First-principles data

With GFN1-xTB (tight binding), we obtain for NbMoSe₂S₂ (P6̄m2) an electronic density of states at the Fermi level N(EF) of 0.860 states/eV per atom, a G_VRH of 15.44 GPa, a modulus of elasticity (Hill average) of 41.85 GPa, a c11 of 99.08 GPa, a c12 of 39.08 GPa and a c13 of 14.09 GPa. Calculations on PtPdCo₂Si₄ (Pm) with PBE yield an electronic density of states at the Fermi level N(EF) of 0.229 states/eV per atom. Calculations on WC₂ (P6₂22) with AM05 (remark: doubtful) yield an electronic density of states at the Fermi level N(EF) of 0.313 states/eV per atom. With PBE, we obtain for CaCoO₂ (P4/mmm) (-0.8% uniaxial strain along [100]) an electronic density of states at the Fermi level N(EF) of 0.765 states/eV per atom, an average band velocity magnitude at EF of 2.802 10⁵ m/s, a near-EF spin polarization of -75.39 %, a largest local magnetic moment (spin contribution) of 1.786 μB, a strain energy per atom of 0.487 meV atom⁻¹ and a uniaxial stress (tension positive) of -1.474 GPa. With PBE, we obtain for CdCo₃O₄ (Pm) (remark: not the ground state) an electronic density of states at the Fermi level N(EF) of 0.188 states/eV per atom, a near-EF spin polarization of -87.36 % and a largest local magnetic moment (spin contribution) of 2.365 μB. Calculations on Cu₅As (R32) with WC yield an electronic density of states at the Fermi level N(EF) of 0.340 states/eV per atom. With PBEsol+SOC, we obtain for titanium (Im3̄m) an electronic density of states at the Fermi level N(EF) of 2.066 states/eV per atom and an average band velocity magnitude at EF of 3.148 10⁵ m/s. Calculations on Mg3Au (P63/mmc) with PW91 (remark: doubtful: the k-mesh, or the interpolation on it, may be too coarse) yield an electronic density of states at the Fermi level N(EF) of 0.265 states/eV per atom.